DFT results

hybrid DFT (HSE06) gives Sr₂FeCrAsO₃ [P4/nmm] a computed band gap of 1.2 eV.
r2SCAN+rVV10 predicts that Sc₅W₂C₇ [C2/m] has a formation energy of -0.5 eV per atom.
DFT (r2SCAN) predicts that ScHf₃C₃N [I4mm] has a volume of 12 Å³ per atom.
DFT (r2SCAN) predicts that Na₅Hf₂F₁₃ [C2/m] has a net magnetic moment of 0.0 μB per atom.
the study of a defect in HSE06 (with r2SCAN's lattice and size correction) predicts that As on Zr's site in monoclinic ZrO2 [P21/c] has a defect's donor level by HSE06, below the conduction-band bottom of 2.92 eV, a defect's acceptor level by HSE06, above the valence-band top of 2.33 eV and a defect's deepest level by HSE06, from the nearer band edge of 2.33 eV.
DFT (r2SCAN) predicts that a ZrMnGe(101) slab [Pnma] has an adsorption energy of whole H2O in r2SCAN of -1.01 eV.
derived from a search for surface states (r2SCAN) predicts that 2H-SiC [P6₃mc] has a share of the crystal's semilocal gap that the face keeps of 69 %.
r2SCAN+rVV10 gives Ba₃InAs₃ [Cmce] a bulk modulus of 40 GPa.
r2SCAN+U gives Ga₈CrV₇O₂₄ [P-3m1] a formation energy of -2.3 eV per atom.
r2SCAN+rVV10 predicts that Cd₄ZnS₅ [R3m] has a formation energy of -0.8 eV per atom.
DFT (r2SCAN) gives TaPt₆Al [P4/mmm] a shear modulus of 106 GPa and a Young's modulus of 280 GPa.
optB86b-vdW gives Al16As15PS48 [Cm] a net magnetic moment of 0.0 μB per atom.
DFT (r2SCAN) gives a LaNbN₂(012) slab [Pnma] a surface energy of 1.5 J/m².
DFT (r2SCAN) gives an A15 Cr(321) slab (without spin polarization) a surface energy of 3.9 J/m². As measured, Cr (bcc, Im-3m) has a mean surface energy of 2.32 J/m² (best value, extrapolated to 0 K).
DFT (r2SCAN) gives PtTl3 [P6322] a bulk modulus of 45 GPa.
DFT (r2SCAN) gives the (100) surface of Ca5Sn2As6 [Pbam] (remark: may be polar) a surface energy of 0.6 J/m².